According to HSE, AgCuP₂Rb₄ (C2/m) (C2/m order with 33% unlike pairs) has an E − E(C2/m order, 100% unlike pairs) of 1.044 meV/atom.

At the PET-OMAD-S (machine-learned potential) level, CdCs₄MgSn₂ (C2/m) (C2/m order with 33% unlike pairs) shows an E − E(C2/m order, 100% unlike pairs) of 1.247 meV/atom.

According to GGA-PBEsol, Mg3Pb3Cu4In4 (Cm) (Cm order with 88% unlike pairs) (remark: doubtful) has an E − E(C2/m order, 100% unlike pairs) of 1.860 meV/atom.